DFT (r2SCAN) run on W2CSi [P-6m2] (remark: without LO-TO splitting) finished: highest Γ-point phonon frequency = 614 cm⁻¹
MACE-MPA-0 (machine-learned potential) run on LaYCu2O4 [P2/m] finished: Hill-averaged shear modulus GH = 35.58 GPa, Young's modulus (Voigt–Reuss–Hill average) = 96.32 GPa, highest zone-center phonon frequency of the computed cell = 626.9 cm⁻¹, ν_VRH = 0.353, longitudinal sound speed in the polycrystalline material = 5.559 km s⁻¹, vt (polycrystal) = 2.646 km s⁻¹